First-principles data

AM05 predicts that RuScSr2O6 (C2/m, No. 12) has a magnetic moment per atom of 0.26 μ_B/atom. PET-OMat-S (machine-learned potential) predicts that TaV5SiC3 (P3m1, No. 156) has a minimum optical phonon frequency ω_min at the Γ point (imaginary modes negative) of -106.5 cm^-1. WC gives Ag2AuCu5 (Imma) a calculated VBM–CBM gap of 0.00 eV. HSE predicts that HgV3N2 (P63/mmc, No. 194) has a calculated VBM–CBM gap of 0.00 eV. r²SCAN gives H4MnO2Cl2 (C2/m, No. 12) (remark: not the ground state; doubtful) a hole eff. mass (directional harmonic avg.) of 1.966 m₀. HSE gives Zn2HgMgTeSe3 (Cm, No. 8) (Cm-ordered, unlike-pair fraction 50%) a formation enthalpy of -0.79 eV per atom. PET-OMat-S (machine-learned potential) predicts that Bi2NiGd (P4/nmm, No. 129) has a formation enthalpy of -0.46 eV per atom. r2SCAN+D3(BJ) predicts that VZrHfS6 (Cm, No. 8) (collinear AFM, moments changing sign from one (010) plane to the next) has a magnetic moment per atom of 0.00 μ_B/atom. GGA-PBEsol predicts that Pt7Co (Fm-3m, No. 225) has a formation enthalpy of -0.03 eV per atom. mTASK predicts that Cr2FeSrO8 (P-3m1, No. 164) (uniaxial [11-20] strain of +1%) has a magnetic moment per atom of 0.33 μ_B/atom. GGA-PBEsol gives Al3Ga2P5 (Cm, No. 8) (uniaxial [100] strain of +0.75%) a V/N of 20.4 Å3/atom. HSE predicts that Zn3Mg3S4Se2 (P3m1, No. 156) (uniaxial [1-100] strain of -1%) has a mean strain normal to the load axis of 0.318 %. PET-OMat-S (machine-learned potential) gives Al5Ag2 (C2/m, No. 12) (remark: without LO-TO splitting) a highest phonon wavenumber at q = 0 (without LO–TO splitting) of 331 cm^-1. GGA-PBEsol predicts that MnNi2Sb (Pm-3m, No. 221) (-2.4% (001) biaxial strain) has an electronic density of states near the Fermi level (within about 0.4 eV) of 0.595 states/eV per atom, a spin polarisation of the electronic states near the Fermi level of -2.45 %, a largest atomic spin magnetic moment of 3.510 μ_B, a strain energy of 5.286 meV atom⁻¹ and a mean in-plane stress σ∥ (positive = tensile) of -2.721 GPa. SCAN gives CoCaNaH6 (F-43m, No. 216) an electron effective mass m* of 0.74 m₀. GGA-PBEsol predicts that RbKLiSb (P-6m2) has a hole eff. mass (directional harmonic avg.) of 0.670 m₀. PET-OMAD-S (machine-learned potential) predicts that AlGaAsSb (P3m1, No. 156) has an elastic constant C44 of 24.99 GPa, a Hill-averaged Poisson ratio of 0.275, a theoretical Vickers hardness (Hv, empirical model) of 4.347 GPa, an isotropic aggregate VP of 4.439 km s⁻¹, a S-wave velocity of the polycrystalline material of 2.474 km s⁻¹ and an elastic-constant Debye temperature TD of 277.2 K. PBEsol+DMFT gives Cr4ZrSe8 (P-3m1) a calculated VBM–CBM gap of 0.00 eV. DD-RSH-CAM gives PtSCl2 (P-1, No. 2) (+1.2% (100) biaxial strain) a calculated direct band gap of 3.553 eV. PET-OMat-S (machine-learned potential) predicts that NiPt6Co2Fe3 (Amm2, No. 38) has a minimum optical phonon frequency ω_min at the Γ point (imaginary modes negative) of 54.64 cm^-1. GGA-PBEsol gives Mo6Ta (Fmmm, No. 69) a formation enthalpy of -0.04 eV per atom. GLLB-SC predicts that C12O12Ru4S4 (I-43m, No. 217) (at p = 3 GPa) (remark: doubtful) has a hole eff. mass (directional harmonic avg.) of 5.734 m₀. TM gives Cu5NiPt4 (P4/mmm, No. 123) a magnetic moment per atom of 0.05 μ_B/atom. MACE-MPA-0 (machine-learned potential) predicts that SnCd2S3 (C2/m, No. 12) (atomic ordering with C2/m symmetry) has a shear modulus (VRH average) of 20.78 GPa, a Young's modulus (Voigt–Reuss–Hill average) of 56.15 GPa, a maximum phonon frequency at Γ (simulation cell) of 240.3 cm^-1, a configurational energy (Immm ordering taken as zero) of -2.842 meV atom⁻¹, a Hill-averaged Poisson ratio of 0.351 and an isotropic aggregate VP of 4.079 km s⁻¹.